Computed values

Compound	Space group	Case	Functional	Remark	Result
monoclinic GaAlIn2ScN5	Cm	-	HSE	-	mean nearest-neighbour (NN) distance of gallium for a coordination number of 4 1.978 angstrom; mean nearest-neighbour (NN) distance of aluminum for a coordination number of 4 1.924 angstrom
tetragonal Hf5Te4	I4/m	substitutional In impurity at the Hf site (In_Hf) (13-fold site), 1 in 15	optB88-vdW	doubtful: it includes the strain energy of another functional's geometry	substitution energy E_sub 1.68 eV
orthorhombic SnPd2Ca	Pna21	(100) facet, 11.2 Å film	BEEF-vdW	-	vacuum work function 3.56 eV
monoclinic Zr2Hf6C3N5	Cm	neutral C vacancy (V_C) (site 3 of 3), 48-atom cell	r²SCAN	-	electronic density of states near the Fermi level (within about 0.4 eV) 0.258 states/eV per atom
rhombohedral CrIn2ScO6	R3	substitutional Sn impurity at the In site (Sn_In) (site 2 of 2), 1 in 8	r²SCAN+rVV10	doubtful: it includes the strain energy of another functional's geometry	substitution energy E_sub 1.66 eV
CrCaO3	-	(001) thin film, about 8 Å thick, with S for the outermost O	HSE	-	magnetic moment 0.53 Bohr magnetons per atom
Co3PdNi4	R3m	-	r²SCAN+rVV10	doubtful: it includes the strain energy of another functional's geometry	E_form 0.06 eV atom⁻¹
Fe5Co2Ni5	C2/m	-	GGA-PBEsol	-	a 10.54 angstrom; cell parameter along the b axis 3.545 angstrom; c lattice constant 7.712 angstrom; ρ 8.884 g/cc; mean nearest-neighbor separation 2.438 angstrom; conventional unit cell angle β 116.4 deg
cubic Ni3Rh	Pm-3m	(111) facet, 4.1 Å film	PBEsol+SOC	-	E_surf 2.16 J/m^2
triclinic SnAg2BaSeS2Te	P1	-	GGA-PBEsol	-	mean nearest-neighbour (NN) distance of sulfur for a coordination number of 2 2.454 angstrom
rhombohedral Ga2InB2Sb5	R3m	(11-20) facet, 4.1 Å film	HSE	doubtful: it includes the strain energy of another functional's geometry	E_surf 0.31 J/m^2
Cs4RuO4	I4/m	-	r²SCAN+D3(BJ)-ATM	not the ground state	largest single-site spin moment (m_max) 1.149 μ_B
orthorhombic Si2N2O	Cmc21	substitutional H impurity at the O site (H_O), 1 in 12	HSE	-	a 8.942 angstrom; cell parameter along the b axis 5.512 angstrom; c lattice constant 4.860 angstrom; average distance from the dopant site to its 2 nearest neighbors 1.716 angstrom; change in average atomic volume 0.745 %
SrMgAl2Si2	P-3m1	-	r²SCAN	-	E_form -0.22 eV atom⁻¹
chalcopyrite AlGaAs2	-	(110) facet, 10.0 Å film	HSE	-	theoretical minimum direct energy gap 1.960 eV
Ca4AuGa3	Pmm2	Ag substituting for Au, 1 in 4	GGA-PBEsol	-	electronic density of states near the Fermi level (within about 0.4 eV) 0.655 states/eV per atom
Ru5NiIr5Co	Imm2	-	r²SCAN	-	atomic volume 13.5 A^3/atom
half-Heusler IrTiAs	-	(110) facet, 8.3 Å film	vdW-DF3-opt1	-	vacuum work function 4.45 eV
tetragonal Y4SiGeS2	I-4m2	substitutional As impurity at the Ge site (As_Ge), 1 in 4	r²SCAN+SOC	-	electronic density of states near the Fermi level (within about 0.4 eV) 0.155 states/eV per atom
hexagonal ZnMn4N3	P63/mmc	substitutional Al impurity at the Zn site (Al_Zn), 16.7% Al	GGA-PBEsol	-	a 2.814 angstrom; c lattice constant 21.89 angstrom; average distance from the dopant site to its 12 nearest neighbors 2.727 angstrom; change in average atomic volume -0.032 %
Hf7TiSn4	C2/m	-	optB88-vdW	doubtful: it includes the strain energy of another functional's geometry	E_form -0.22 eV atom⁻¹
monoclinic HfGe3O8	P2/m	neutral Li interstitial (Li_i), 48-atom cell, from the pure elements	MACE-MPA-0 (machine-learned potential)	-	E_form -1.58 eV
tetragonal Ti8N4O	P-4m2	neutral N vacancy (V_N) (site 1 of 3), 26-atom cell, from the pure elements	TM	doubtful: it includes the strain energy of another functional's geometry	E_form 3.58 eV
WTi2VC4	R-3m	neutral C vacancy (next to 3 Ti and 3 V), 32-atom cell, from the pure elements	r²SCAN+SOC	-	E_form 0.65 eV